Calculated properties

With revPBE, we obtain for Cs2MnH3F3 (space group Fmm2) (remark: doubtful) a mean electron effective mass of 2.34 m_e. Calculations on Re₂SiGe (space group P2₁, monoclinic) with r2SCAN meta-GGA (remark: doubtful: it includes the strain energy of another functional's geometry) yield a formation energy of -0.05 eV/atom. Calculations on As incorporated on the Se sublattice (next to 3 W) in Mo₃WS₆Se₂ (space group P3m1, trigonal) (substituted fraction x = 1/6) with PBE+D3(BJ) yield a computed gap between filled and empty levels of 0.000 eV. Calculations on HgSiN₂(112̄0) (space group P3m1, trigonal) (t_film = 6.3 Å) with DFT (PBE) (remark: doubtful: the cells may differ in a second way, such as a distortion that only some of them made, so their differences needn't come from the stated change) yield a surface energy of -0.40 J/m2. With r2SCAN meta-GGA, we obtain for Al incorporated on the Zn sublattice in chalcopyrite ZnGeAs₂ (substituted fraction x = 1/8) a computed widest gap near the Fermi level of 0.531 eV and a computed gap between filled and empty levels of 0.000 eV. Experimentally, undoped ZnGeAs2 (I-42d) has a band gap of 1.15 eV. With DFT (PBEsol), we obtain for In₂AlGa₃N₆ (space group P31m, trigonal) a formation energy of -0.53 eV/atom. With HSE06 hybrid DFT, we obtain for Zn₂CdSeTe₂(112̄0) (space group P3m1, trigonal) (t_film = 8.5 Å) a computed band gap of 2.52 eV. With DFT (PBEsol), we obtain for CdZrNi2In (space group Cmmm) a formation energy of -0.23 eV/atom.